LAK on r²SCAN geometries run on low-density amorphous InGaZnO4 (5.24 g/cm³), In atom (neighbours O at 2.05, 2.08, 2.14, 2.15 and 2.18 Å; nearest metal Zn at 3.03 Å; 5.15 Å from the defect) at an O vacancy holding one H (charge 0; as H on metal; the missing O was bonded to 1 Ga and 2 Zn; nearest metals Ga at 1.7 Å, Zn at 1.8 Å, Zn at 1.8 Å, In at 3.1 Å and Zn at 3.5 Å) (remark: not checked against measurements; a learned potential made the glass; it may ionize in a larger cell; the isotropic part lacks core polarization; this form is never the stable one in HSE06) finished: ¹¹⁵In hyperfine tensor average (Axx + Ayy + Azz)/3 = 95.0 MHz, principal value of A(¹¹⁵In) with the smallest magnitude = 91.0 MHz, principal hyperfine parameter Aii of ¹¹⁵In (second largest in magnitude) = 92.0 MHz, largest-magnitude principal value of the ¹¹⁵In hyperfine tensor = 100 MHz